Relaxed structures from a DFT study of interstitial H in HfZrO4 (P-1)

They can include metastable forms and reference structures, such as a clean host or a free molecule. Learned potentials proposed many of the starting structures, and made any amorphous part.

A periodic cell (HHf12O48Zr12, charge +1), relaxed in r2SCAN with forces of up to 0.37 eV/Å left:
73
Lattice="-6.0065 5.1987 -5.2178 -6.0416 -5.2094 -5.2139 -3.3502 0.0228 10.493" pbc="T T T"
O -8.505 -0.85 -7.016
Zr -10.278 0.189 -6.66
Hf -7.387 -2.398 -6.296
Hf -7.349 2.819 -6.303
O -9.088 1.753 -6.075
O -10.922 -1.275 -5.295
O -6.298 -3.919 -5.095
O -11.39 1.275 -5.071
O -6.256 1.285 -5.106
O -8.116 -1.739 -4.396
O -8.095 3.452 -4.408
Hf -9.841 -2.814 -4.097
Hf -9.833 2.409 -4.117
Zr -6.942 -0.198 -3.686
Zr -12.051 -0.218 -3.649
O -8.669 0.884 -3.42
O -10.464 -1.35 -2.676
O -5.348 -1.325 -2.716
O -5.292 3.872 -2.713
O -5.783 -3.826 -2.483
O -10.965 1.369 -2.455
O -5.829 1.378 -2.485
O -7.643 -0.86 -1.764
O -2.5 -0.847 -1.773
O -7.616 4.341 -1.768
O -12.773 -0.851 -1.731
Zr -14.522 0.239 -1.475
Zr -9.369 0.237 -1.492
Zr -4.243 0.231 -1.503
Hf -6.471 -2.378 -1.065
Hf -6.461 2.818 -1.061
O -8.185 -3.462 -0.778
O -8.182 1.762 -0.78
O -3.065 1.767 -0.801
O -10.004 -1.281 -0.056
O -4.899 -1.27 -0.099
O -5.371 1.286 0.141
O -10.492 1.271 0.157
O -7.205 -1.746 0.847
O -7.196 3.463 0.845
O -12.364 -1.669 0.868
Hf -8.919 -2.833 1.119
Hf -8.92 2.416 1.121
H -13.311 -0.091 1.248
Zr -0.916 -0.215 1.532
Zr -10.993 -0.244 1.575
Zr -6.029 -0.208 1.551
O -12.974 0.729 1.694
O -7.783 -4.343 1.826
O -7.774 0.877 1.834
O -2.631 0.882 1.81
O -4.443 -1.346 2.521
O -9.561 3.855 2.55
O -9.522 -1.364 2.562
O -10.097 -3.832 2.769
O -10.08 1.362 2.767
O -4.936 1.375 2.76
O -6.728 -0.836 3.505
Zr -3.359 0.231 3.736
Zr -8.453 0.255 3.765
Hf -5.591 -2.389 4.18
Hf -5.56 2.84 4.178
O -7.341 -3.416 4.446
O -7.281 1.781 4.47
O -9.144 -1.253 5.174
O -4.023 -1.268 5.15
O -9.114 3.964 5.175
O -4.476 1.295 5.372
O -6.322 -1.792 6.129
Hf -8.12 -2.708 6.33
Hf -8.039 2.406 6.368
Zr -5.143 -0.204 6.788
O -6.876 0.888 7.052
